First-principles data

When monoclinic Zn₃Mo₂O₉ (P2₁/m) (temperature: 300) is calculated with Boltzmann equation in PBEsol, the mean relative phonon linewidth at 300 K (BTE, PBEsol) is 10.70 %.